Compound & Symmetry & Case & Theory & Remark & Result \\
\hline
Fe5Ni3B4 & Amm2 & - & DFT-PBEsol & - & theoretical density 8.036 g cm⁻³; nearest-neighbor distance averaged over all atoms 2.109 angstrom; lattice parameter along the a axis 7.057 angstrom; unit-cell parameter b 4.168 angstrom; cell length c 7.004 angstrom; mean nearest-neighbour (NN) distance of iron for a coordination number of 15 2.450 angstrom \\
CoPt$_3$Ni$_2$ & #12 & (1 0 0) slab, 12.9 Å thin film & hybrid DFT (HSE06) & - & density of states within about 0.2 eV of the Fermi energy 0.250 states/eV per atom; spin polarization near the Fermi level 4.01 %; largest single-site spin moment (m$_{max}$) 2.419 μ_B \\
Mg2Zn3S4Se & I-4m2 & Cl substituting for S (next to 4 Zn), 1 in 12 & hybrid DFT (HSE06) & - & calculated max. energy gap near E$_F$ 3.007 eV; calculated ε(lowest unoccupied) − ε(highest occupied) 0.000 eV \\
LaPt3Sn & P4mm & neutral La interstitial, 30-atom cell, from the pure elements & hybrid DFT (HSE06) & doubtful: it includes the strain energy of another functional's geometry & ΔE$_f$ -0.71 eV \\
InGa$_4$P$_4$Sb & #44 & (1 0 0) slab, 4.0 Å thin film & DFT (r2SCAN) & - & CBM depth below vacuum 3.75 eV \\
HfTiCu & #123 & (1 0 1) slab, 11.7 Å thin film & DFT-PBEsol & - & density of states within about 0.2 eV of the Fermi energy 0.867 states/eV per atom \\
GaBAsSb & #25 & neutral As vacancy defect, simulation box of 32 atoms & DFT (r2SCAN) & doubtful: a label or description may not fit the structure that was computed & mean radial displacement of the defect's first coordination shell (positive outward) -0.643 angstrom; maximum host-atom displacement 2.472 angstrom \\
ordered Cd0.4Zn0.6Te0.2S0.2Se0.6 & Pm & - & N12 & - & atomic volume 25.2 A^3/atom \\
Mg2Rh5B4 & Fmmm & N substituting for B, 8.33% N & mBEEF & - & density of states within about 0.4 eV of the Fermi energy 0.179 states/eV per atom \\
Mg$_2$Ag$_3$Cd$_3$ & #187 & neutral Cd vacancy defect, relative to the pure elements, supercell of 24 atoms & DFT-PBEsol & - & ΔE$_f$ 0.73 eV \\
Pd$_2$SnSe$_3$ & #164 & (0001) slab, 10.0 Å thin film & HISS & - & vacuum work function 4.83 eV \\
Cd$_3$HgS$_3$Se & #8 & Cu substitutional on Hg, 1 in every 4 substituted & BLYP+D3 & doubtful & total spin magnetic moment of the cell 0.473 μ_B; largest single-site spin moment (m$_{max}$) 0.148 μ_B \\
KLaTi$_2$O$_6$ & #123 & N substitutional on O (site 3 of 3), dopant: N, 16.7% & hybrid DFT (HSE06) & - & calculated max. energy gap near E$_F$ 1.364 eV; calculated ε(lowest unoccupied) − ε(highest occupied) 0.000 eV; total spin magnetic moment of the cell 1 μ_B; largest single-site spin moment (m$_{max}$) 0.613 μ_B \\
Mg$_5$VO$_6$ & #12 & neutral Mg vacancy defect (site 3 of 3), simulation box of 36 atoms & r2SCAN+D3(BJ) & - & calculated max. energy gap near E$_F$ 2.370 eV; calculated ε(lowest unoccupied) − ε(highest occupied) 0.017 eV \\
Au$_2$Ag$_7$Ga$_2$ & #12 & (1 1 0) slab, 13.9 Å thin film & HISS & doubtful: it includes the strain energy of another functional's geometry & surface energy σ 0.76 J m-2 \\
Zr$_5$Sn$_3$S & #193 & neutral Zr vacancy defect (17-fold site), simulation box of 36 atoms & r2SCAN+SOC & - & density of states within about 0.4 eV of the Fermi energy 0.469 states/eV per atom \\
Ti$_2$VMo$_5$N$_4$ & #25 & neutral antisite Ti on the Mo sublattice (site 1 of 5), simulation box of 24 atoms & SG4 & - & density of states within about 0.4 eV of the Fermi energy 0.556 states/eV per atom \\
TiSi & #65 & (1 0 0) slab, 5.4 Å thin film & DFT (r2SCAN) & - & vacuum work function 3.93 eV \\
h-BN & - & Pb substitutional on B, 1 in every 24 substituted & DFT (r2SCAN) & - & total spin magnetic moment of the cell 1 μ_B; largest single-site spin moment (m$_{max}$) 0.170 μ_B \\
Ti$_2$S$_3$ & #163 & - & DFT (r2SCAN) & - & density of states within about 0.4 eV of the Fermi energy 0.605 states/eV per atom \\
TaIr$_3$ & #166 & (0001) slab, 11.1 Å thin film & DFT (LDA) & - & calculated energy gap 0.00 eV \\
BaCa$_2$Zn$_2$Ga$_2$ & #166 & (11$\bar{2}$0) slab, 4.5 Å thin film & DFT-PBEsol & - & density of states within about 0.2 eV of the Fermi energy 0.686 states/eV per atom \\
K2NaZnF6 & I4/m & Rb substituting for K, 1 in 6 & DFT-PBEsol & - & lattice parameter along the a axis 5.874 angstrom; cell length c 8.331 angstrom; mean distance between the dopant and its 12 nearest neighbours 2.966 angstrom; ΔV/V (per-atom volumes) 0.883 % \\
Ti2C & Pnma & (100) surface, 5.0 Å film & DFT (LDA) & doubtful & vacuum work function 2.68 eV \\